{"formula": "RuNiF6", "sg": "R-3", "xc": "r2SCAN+rVV10", "magnetic energy difference ΔE = E_other − EFM (lowest-energy other order) [meV per magnetic atom]": -19.8}
{"formula": "Mn12F23", "sg": "Imm2", "xc": "r2SCAN+U+rVV10", "magnetic energy difference ΔE = E_other − EFM (lowest-energy other order) [meV per magnetic atom]": -13}
{"formula": "CrTi2O6", "sg": "P42/mnm", "xc": "DFT (PBE)", "magnetic energy difference ΔE = E_other − EFM (lowest-energy other order) [meV per magnetic atom]": 1.1}
{"formula": "CrCoDy2O6", "sg": "P21/c", "xc": "r2SCAN meta-GGA", "remark": "4f moments left out", "magnetic energy difference ΔE = E_other − EFM (lowest-energy other order) [meV per magnetic atom]": -37}
{"formula": "CrSi2P2Cl2", "sg": "Cm", "xc": "r2SCAN meta-GGA", "magnetic energy difference ΔE = E_other − EFM (lowest-energy other order) [meV per magnetic atom]": -44}
{"formula": "Mg3FeO5H", "sg": "P-3m1", "xc": "r2SCAN+rVV10", "magnetic energy difference ΔE = E_other − EFM (lowest-energy other order) [meV per magnetic atom]": -337}
{"formula": "K2NiMnCl6", "sg": "P4/mbm", "xc": "r2SCAN+U+rVV10", "magnetic energy difference ΔE = E_other − EFM (lowest-energy other order) [meV per magnetic atom]": -87}
{"formula": "Mo2CrO6", "sg": "P42/mnm", "xc": "DFT (PBE)", "magnetic energy difference ΔE = E_other − EFM (lowest-energy other order) [meV per magnetic atom]": -15}